Simulation summary

Formula	Space group	System	Functional	Remark	Result
La2NiAl4Ge2	I4/mmm	Y substitutional on La (YLa), 1 in 8	optB88-vdW	-	density of states N(E) averaged over approximately E_F ± 0.4 eV 0.444 states/eV per atom
WTiSiC3	P3m1	-	optB86b-vdW	-	density of states N(E) averaged over approximately E_F ± 0.4 eV 0.385 states/eV per atom
W2Rh3Co3	P-6m2	neutral H interstitial, 24-atom cell	DFT-PBEsol	-	density of states N(E) averaged over approximately E_F ± 0.4 eV 0.721 states/eV per atom; DOS spin polarization near E_F -5.03 %; total magnetization of the cell 3.945 μB; highest spin moment of any atom 0.509 μB
TiTaNbCo9	P4mm	-	DFT (r2SCAN)	-	density of states N(E) averaged over approximately E_F ± 0.4 eV 0.933 states/eV per atom
V6MnRu	Amm2	neutral vanadium antisite on the Ru site, 32-atom cell	HSE03	-	density of states N(E) averaged over approximately E_F ± 0.4 eV 0.849 states/eV per atom
Zr2RuPd	P4/mmm	Co substitutional on Ru (CoRu), 1 in 8	r2SCAN+rVV10	-	density of states N(E) averaged over approximately E_F ± 0.4 eV 0.789 states/eV per atom; DOS spin polarization near E_F 1.17 %; total magnetization of the cell 1.418 μB; highest spin moment of any atom 1.677 μB
Sc14HfTi	Amm2	neutral native Ti interstitial (Ti_{i}), 32-atom cell	hybrid DFT (HSE06)	-	density of states N(E) averaged over approximately E_F ± 0.4 eV 1.057 states/eV per atom
Hf2Zr2Al2C5	Cm	Fe substituting for Al (4-fold site), 1 in 6	hybrid DFT (HSE06)	-	density of states N(E) averaged over approximately E_F ± 0.4 eV 0.225 states/eV per atom
MgGa	P-6m2	In substitutional on Ga (InGa), 1 in 18	DFT-PBEsol	doubtful	density of states N(E) averaged over approximately E_F ± 0.4 eV 0.352 states/eV per atom
Si5C	P-4m2	neutral Si monovacancy (VSi) (site 3 of 6), 48-atom cell	hybrid DFT (HSE06)	doubtful	density of states N(E) averaged over approximately E_F ± 0.4 eV 0.098 states/eV per atom
TaRuRhGa	I-4m2	Ge substitutional on Ga (GeGa), 1 in 8	DFT-PBEsol	-	density of states N(E) averaged over approximately E_F ± 0.4 eV 0.331 states/eV per atom
TaRuRh2	Cmcm	-	DFT (r2SCAN)	-	density of states N(E) averaged over approximately E_F ± 0.4 eV 0.760 states/eV per atom; alloy formation enthalpy from the P63/mmc parent compounds TaRh3 and TaRu3 -11.79 meV per atom
B11 TiAu	P4/nmm	Zr substitutional on Au (ZrAu), 1 in 16	hybrid DFT (HSE06)	-	density of states N(E) averaged over approximately E_F ± 0.4 eV 0.459 states/eV per atom
L12 AuCu3	Pm-3m	Na substituting for Cu, 1 in 24	DFT (r2SCAN)	-	density of states N(E) averaged over approximately E_F ± 0.4 eV 0.282 states/eV per atom
Pt2Au19Cu14	P-1	middle pair	DFT (LDA)	-	density of states N(E) averaged over approximately E_F ± 0.4 eV 0.295 states/eV per atom
BaIr2Sn2	Cmme	Ge substitutional on Sn (GeSn) (4-fold site), 1 in 12	DFT (r2SCAN)	-	density of states N(E) averaged over approximately E_F ± 0.4 eV 0.549 states/eV per atom
BaZn2Bi2	I4/mmm	-	HSE12s	-	density of states N(E) averaged over approximately E_F ± 0.4 eV 0.207 states/eV per atom
BaTaRuAs2	I-4m2	Sn substitutional on As (SnAs), 1 in 10	r2SCAN+SOC	-	density of states N(E) averaged over approximately E_F ± 0.4 eV 0.465 states/eV per atom
CaHfCu4Al2	P-6m2	neutral Ca antisite on the Hf site (CaHf), 32-atom cell	DFT (r2SCAN)	-	density of states N(E) averaged over approximately E_F ± 0.4 eV 0.427 states/eV per atom
Mg2Rh	Cmcm	neutral O interstitial (O_{i}), 36-atom cell	DFT (LDA)	-	density of states N(E) averaged over approximately E_F ± 0.4 eV 0.310 states/eV per atom
LaCu2Sb2S2O4	I4/mmm	neutral Sb vacancy, 44-atom cell	HSE06+D3(BJ)	-	density of states N(E) averaged over approximately E_F ± 0.4 eV 0.287 states/eV per atom
Zr3VCo2	Fmm2	-	DFT-PBEsol	-	density of states N(E) averaged over approximately E_F ± 0.4 eV 1.303 states/eV per atom
Ni2In3	P-3m1	Ta substitutional on Ni (TaNi), 1 in 12	hybrid DFT (HSE06)	-	density of states N(E) averaged over approximately E_F ± 0.4 eV 0.290 states/eV per atom
NbVFe2	P4/mmm	neutral Nb monovacancy (v_{Nb}), 32-atom cell	DFT-PBEsol	doubtful: it relaxed to a cell whose proportions differ from the given one's by over 8%	density of states N(E) averaged over approximately E_F ± 0.4 eV 1.007 states/eV per atom; DOS spin polarization near E_F 6.44 %; total magnetization of the cell 1.633 μB; highest spin moment of any atom 0.291 μB
PtPd2Te6	P-3m1	I substitutional on Te (ITe) (site 2 of 3), 1 in 24	r2SCAN+SOC	-	density of states N(E) averaged over approximately E_F ± 0.4 eV 0.458 states/eV per atom
Ca2NbPt3Ge4	P-4m2	neutral Ge vacancy (site 1 of 3), 30-atom cell	r2SCAN+SOC	-	density of states N(E) averaged over approximately E_F ± 0.4 eV 0.446 states/eV per atom
Chevrel phase CaMo6S8	-	-	DFT (LDA)	-	density of states N(E) averaged over approximately E_F ± 0.4 eV 0.540 states/eV per atom
Ta2IrB2	P4/mbm	neutral Ir antisite on the Ta site (IrTa), 30-atom cell	DFT (r2SCAN)	-	density of states N(E) averaged over approximately E_F ± 0.4 eV 0.406 states/eV per atom
La8IrPt5	I-4	-	DFT (r2SCAN)	-	density of states N(E) averaged over approximately E_F ± 0.4 eV 0.858 states/eV per atom
SrPdIn	Pnma	Cd substitutional on Pd (CdPd), 1 in 8	DFT (r2SCAN)	-	density of states N(E) averaged over approximately E_F ± 0.4 eV 0.476 states/eV per atom
Co6Al7Ga	Pm	-	r2SCAN+rVV10	-	density of states N(E) averaged over approximately E_F ± 0.4 eV 0.662 states/eV per atom
In2CS	R-3m	-	DFT (r2SCAN)	-	density of states N(E) averaged over approximately E_F ± 0.4 eV 0.224 states/eV per atom